Calculated properties

* LaBeThN3 (#11): r2SCAN b-axis electron effective mass 0.44 mₑ, electron effective mass at 9° from the c axis 0.55 mₑ, effective electron mass at 9° to the a* axis 1.3 mₑ
* Hg3PuTe2F6 (#12): r2SCAN+rVV10 electron effective mass for density of states calculations 15 mₑ, NC (300 K) 1.4e+21 cm^-3, energy distance to the next-lowest conduction band with the same spin orientation 0.16 eV, energy separation to the opposite-spin conduction band minimum 0.72 eV, effective mass of holes 0.89 mₑ, mh* (DOS) 2.0 mₑ